First-principles data

Compound	Symmetry	Functional	Remark	Hole mass (harmonic mean over directions) [m_e]
ZnCrO4	P2/c	PBEsol	-	0.988
AgYSSe	R3m, no. 160	TPSS	-	0.339
SrSb2Sc2O7	R32	TASK	-	1.709
Mg<sub>3</sub>HfTi<sub>2</sub>Ir<sub>3</sub>Al<sub>3</sub>	Imm2, no. 44	PBEsol	doubtful	0.756